Simulation summary

crystal & case & method & remark & ΔE$_{overall}$ (maximum of later-state minus earlier-state energy, incl. desorption) [eV] \\
\hline
bare rutile GeO$_{2}$(110) slab & etch step *OH + *OH → *O + H2O(g) (H2O forming from OH and a neighbouring OH; once the site has reacted with 2 HF), 1.07 nm² cell & rev-vdW-DF2//r2SCAN+rVV10 & not checked against measurements; a better way to the gas may need less; sensitive to the slab's thickness; the initial surface may have a lower form & 3.02 \\